When Al on Hf's site next to a vacancy of O in HfZrO4 in Pc (polar orthorhombic phase, Hf and Zr in alternate (001) planes, charge +2, spin 1/2, on the O site with 2 Hf and 2 Zr at a mean 2.19 Å, about C1 symmetry, nucleus: O with 2 Hf at 2.05 to 2.25 Å and 1 Zr at 2.10 Å, 2.62 Å from the atom with the most spin) is calculated with PBEsol on HSE06 geometries, the isotropic hyperfine parameter a for ¹⁷O is -11.4 MHz, the uniaxial hyperfine constant b of the oxygen-17 nucleus (A∥ = a + 2b) is -14.6 MHz, the ¹⁷O NQCC is 1.65 MHz and the Voronoi atomic spin population ρ is 0.092 electrons.
We ran DD-PBE0 on HSE06 geometries on a complex of a Li interstitial defect and a missing Si atom (Li_{i}–V_{Si}) in α-quartz silicon(IV) oxide in P3_221 (charge -2, spin 1/2, about C1 symmetry, nucleus: O with 2 Si at 1.60 to 1.65 Å, 4.83 Å from the atom with the most spin) (remark: HSE06, which gave the structure, may spread the hole too far) and found that its isotropic hyperfine parameter a for ¹⁷O is -3.04 MHz, its uniaxial hyperfine constant b of the oxygen-17 nucleus (A∥ = a + 2b) is -1.43 MHz, its ¹⁷O NQCC is -5.68 MHz and its Voronoi atomic spin population ρ is 0.007 electrons.
When Sc replacing Hf (Sc_{Hf}) in monoclinic hafnium dioxide (charge 0, spin 1/2, about C1 symmetry, nucleus: O with 2 Hf at 2.02 to 2.03 Å and 1 Sc at 2.14 Å, 2.75 Å from the atom with the most spin) is calculated with HSE06 (remark: a lower, rearranged state exists), the isotropic hyperfine parameter a for ¹⁷O is -3.66 MHz, the uniaxial hyperfine constant b of the oxygen-17 nucleus (A∥ = a + 2b) is -5.14 MHz, the ¹⁷O NQCC is 0.81 MHz, the η_EFG is 0.44, the Voronoi atomic spin population ρ is 0.028 electrons and the s contribution to the site's PAW-sphere spin magnetisation is 0.001 electrons.
When Pt replacing Zn (Pt_{Zn}) in wurtzite zinc monoxide in P6_3mc (charge +1, spin 1/2, about Cs symmetry, nucleus: O with 4 Zn at 1.97 to 1.98 Å, 5.2 Å from the atom with the most spin, mean of 2 alike) is calculated with DD-PBE0 on HSE06 geometries (remark: rough, as it's sensitive to the k-mesh), the isotropic hyperfine parameter a for ¹⁷O is -3.97 MHz and the uniaxial hyperfine constant b of the oxygen-17 nucleus (A∥ = a + 2b) is -1.17 MHz.
When Fe replacing Al (Fe_{Al}) in α-aluminium oxide (charge -2, spin 3/2, about C3 symmetry, nucleus: O with 3 Al at 1.78 to 1.89 Å and 1 Fe at 2.29 Å, 2.29 Å from the atom with the most spin, mean of 3 alike) is calculated with HSE06, the isotropic hyperfine parameter a for ¹⁷O is -11.6 MHz, the uniaxial hyperfine constant b of the oxygen-17 nucleus (A∥ = a + 2b) is -1.79 MHz, the ¹⁷O NQCC is 2.79 MHz, the η_EFG is 0.60, the Voronoi atomic spin population ρ is 0.029 electrons and the s contribution to the site's PAW-sphere spin magnetisation is 0.004 electrons.
When a complex of a missing Ga atom and Hf replacing In (V_{Ga}–Hf_{In}) in indium gallium zinc oxide (InGaZnO4) in P2/m (Ga and Zn ordered in rows, charge -1, spin 1/2, on the In site with 6 O at a mean 2.19 Å, about C1 symmetry, nucleus: O with 2 Ga at 1.90 to 1.91 Å and 1 Zn at 1.99 Å, 2.61 Å from the atom with the most spin) is calculated with DD-PBE0 on HSE06 geometries, the isotropic hyperfine parameter a for ¹⁷O is -5.74 MHz, the uniaxial hyperfine constant b of the oxygen-17 nucleus (A∥ = a + 2b) is -5.78 MHz, the ¹⁷O NQCC is 5.03 MHz and the Voronoi atomic spin population ρ is 0.029 electrons.
We ran HSE06 on the O self-interstitial (O_{i}) in monoclinic gallia (charge +1, spin 1/2, about C1 symmetry, nucleus: O with 1 O at 1.31 Å and 2 Ga at 2.05 to 2.06 Å, part of the defect, 1.31 Å from the atom with the most spin) and found that its isotropic hyperfine parameter a for ¹⁷O is -42.8 MHz, its uniaxial hyperfine constant b of the oxygen-17 nucleus (A∥ = a + 2b) is -75.9 MHz, its ¹⁷O NQCC is -13.1 MHz, its η_EFG is 0.67, its Voronoi atomic spin population ρ is 0.413 electrons and its s contribution to the site's PAW-sphere spin magnetisation is 0.008 electrons.
When Cl on O's site in monoclinic ZrO2 in P21/c (charge 0, spin 1/2, on the O site with 3 Zr at a mean 2.09 Å, about C1 symmetry, nucleus: O with 4 Zr at 2.10 to 2.30 Å, 2.1 Å from the atom with the most spin) is calculated with DD-PBE0 on HSE06 geometries, the isotropic hyperfine parameter a for ¹⁷O is 1.54 MHz, the uniaxial hyperfine constant b of the oxygen-17 nucleus (A∥ = a + 2b) is -6.65 MHz, the ¹⁷O NQCC is -0.43 MHz and the Voronoi atomic spin population ρ is 0.071 electrons.
We ran PBEsol on HSE06 geometries on Al replacing Ti (Al_{Ti}) in rutile (titanium(IV) oxide) (charge +1, spin 1, about Cs symmetry, nucleus: O with 3 Ti at 1.92 to 2.04 Å, 2.75 Å from the atom with the most spin, mean of 2 alike) and found that its isotropic hyperfine parameter a for ¹⁷O is -4.19 MHz, its uniaxial hyperfine constant b of the oxygen-17 nucleus (A∥ = a + 2b) is 2.99 MHz, its ¹⁷O NQCC is -1.30 MHz and its Voronoi atomic spin population ρ is 0.071 electrons.